Computed values

According to DFT-r2SCAN, the (1 0 0) facet of C4MoTi3 [I4/mmm, tetragonal] (4.3 Å film) has a mean NN distance of 2.090 Å, a vertical distance between the film's topmost and bottommost nuclei of 2.189 Å and a min. internuclear distance of 2.019 Å.
At the optB86b-vdW level, a neutral S antisite on the Te site (S_Te) (next to 3 Hf) in HfS3SnTe [Cm, monoclinic] (24-atom cell) shows an electronic density of states near the Fermi level (within about 0.4 eV) of 0.099 states/eV per atom.
At the r2SCAN+rVV10 level, ThNiSi [I41md] shows an average volume per atom of 19 Å³ per atom.
At the DFT-r2SCAN level, CaO4Ti2 [Cmcm, orthorhombic] shows an enthalpy of formation of -3.2 eV per atom.
At the r2SCAN+rVV10 level, Cr substituting for Hf (Cr_Hf) in hafnium triselenide (HfSe3) [P21/m, monoclinic] (1 in 8) shows a total spin moment per cell of 2 μ_B and a max. atomic spin moment ms of 2.759 μ_B.
According to MACE-MPA-0 (machine-learned potential), CMn3Si [I4/mcm, tetragonal] has an average volume per atom of 10 Å³ per atom.
According to r2SCAN+D3(BJ), the (101) surface of Sc2GaSn3 [I41/amd] (8.2 Å film) has a surface energy per unit area of 1.3 J m⁻².
At the HSE06+D3(BJ) level, S2Sb3Se [P1, triclinic] (remark: doubtful) shows an electronic density of states near the Fermi level (within about 0.4 eV) of 0.065 states/eV per atom.
According to DFT-PBEsol, I substituting for Se in a sheet of ZrSeTe (1 in 12) (remark: doubtful) has a ΔE_sub of 0.3 eV.
At the HSE03 level, In4LiMgSr6 [C2/m, monoclinic] shows a calculated bandgap of 0.0 eV.
According to r2SCAN-L, SSe5Sn5 [C2/m, monoclinic] has an electronic density of states near the Fermi level (within about 0.4 eV) of 0.408 states/eV per atom.
At the DFT-PBEsol level, Re substituting for Al (Re_Al) (site 3 of 3) in aluminum tetraoxycarbide (Al4CO4) [Cmc21, orthorhombic] (1 in 16) shows a total spin moment per cell of 2 μ_B.
At the r2SCAN+D3(BJ)-ATM level, the (0 1 0) facet of Cd2HgTe3 [Imm2, orthorhombic] (6.9 Å film) shows a calculated bandgap of 1.5 eV.
According to DFT-r2SCAN, O substituting for N (O_N) (next to 3 V and 3 Zr) in N5Ti2VZr2 [R3m, rhombohedral] (1 in 20) (remark: doubtful: it includes the strain energy of another functional's geometry) has a ΔE_sub of -2.0 eV.
At the GLLB-SC level, Br2Cl4Tl2Zr [C2/m, monoclinic] shows an average electron effective mass of 2.15 m₀.
According to DFT-r2SCAN, Cr substituting for Pt (Cr_Pt) in lithium hexahydridoplatinate(IV) (Li2PtH6) [Fm-3m, cubic] (1 in 8) has a cell length a of 6.691 Å, a mean dopant–neighbour distance over the 6 closest atoms of 1.675 Å and a relative change in volume per atom of 0.008 %.